Simulation summary

formula & case & method & remark & E$_{B}$(Br 3d5/2) (adsorbate-free surface E$_{vac}$ = 0, calibrated to one experimental line) [eV] \\
\hline
SiO$_{2}$(101) (α-cristobalite, single SiOH: 4.9 nm⁻²) & Br atom (in BrHOSb; bonded to Sb) of the adsorbed product of the step O-SbBr2* + H2O → O-SbBr(OH)* + HBr (earlier: SbBr3 binds at O-H and loses Br as HBr), at a coverage of 0.61/nm² & HSE06 ΔSCF on r²SCAN+rVV10 geometries & its lab check passed, but had no case like this; the product may have lower forms; less sure, as electrons probably drifted into a level that the hole pulls down & 75.72 \\